First-principles data

When KLiO6Os2 [R3] is calculated with r²SCAN, the enthalpy of formation is -1.43 eV/atom.
We ran DD-RSH-CAM on O7SSi2 [P4_12_12] and found that its offset of the lowest direct gap above the band gap calculated with DD-RSH-CAM is 0.00 eV.
When TaWC2 [P63/mmc] is calculated with r²SCAN, the density is 14.69 g/cc, the cohesive energy Ec is 7.99 eV/atom and the density of states at the Fermi level is 0.32 per eV per atom.
When BeO2Sr [Cmce] is calculated with r²SCAN, the net magnetization is 0.00 μB per atom.
We ran r²SCAN on Mn2Pt5Zn [P4/mmm] and found that its calculated bandgap is 0.00 eV.
When Cs5KS2 [I4/mcm] is calculated with GGA-PBE, the net magnetization is 0.00 μB per atom.
In experiments on FeS (phase not stated), the band gap is 0.1 eV. When FeS [P4_2/mnm] is calculated with r²SCAN+rVV10, the calculated bandgap is 0.00 eV.
We ran r²SCAN on Al3GaO6 [Pmn2_1] and found that its atomic volume is 9.6 Å3/atom.
When C2TaV2 [P6_3/mmc] is calculated with r²SCAN, the density is 9.21 g/cc, the cohesive energy Ec is 7.05 eV/atom and the density of states at the Fermi level is 0.659 per eV per atom.
When CrO(SO4) [C2/c] is calculated with r²SCAN+U (remark: the magnetic order is undecided), the net magnetization is 0.00 μB per atom.
We ran GGA-PBEsol on B2LiO6Sb [R-3] and found that its enthalpy of formation is -2.09 eV/atom.
We ran HSE on F6Rb2Si [Fm-3m] and found that its calculated bandgap is 9.80 eV.
We ran r²SCAN+rVV10 on NH4CoCl3 [P63] and found that its atomic volume is 13.5 Å3/atom.
We ran r²SCAN+D4 on NbI3Br2 [C2/m] and found that its atomic volume is 37.0 Å3/atom.
We ran r²SCAN+rVV10 on CsLa2NaO4 [Pm] and found that its shear modulus of elasticity is 27 GPa and its Young's modulus of elasticity is 69 GPa.
We ran r²SCAN+U on FeNaO6Pd2 [P2_1/m] and found that its enthalpy of formation is -1.01 eV/atom.
When MnNp2O6 [Immm] is calculated with r²SCAN+U, the enthalpy of formation is -3.06 eV/atom.
When Cs4Sr(O2)3 [P-6m2] is calculated with HSE, the calculated lowest direct bandgap is 2.04 eV.
When NaPbPt2Sb [P4/nmm] is calculated with r²SCAN, the enthalpy of formation is -0.37 eV/atom.
We ran r²SCAN on Rb3Li2CrTe4 [P21/m] and found that its net magnetization is 0.30 μB per atom.
When Rb34S24Sr7 [P1] is calculated with HSE, the calculated bandgap is 3.03 eV.
We ran GGA-PBE on Ba2CCl2N2 [Cmce] and found that its calculated lowest direct bandgap is 2.38 eV.
We ran r²SCAN+rVV10 on Au5BrS2 [Imma] and found that its net magnetization is 0.00 μB per atom.
When Cl2Mo5O14 [Cm] is calculated with r²SCAN+rVV10, the B0 is 39 GPa.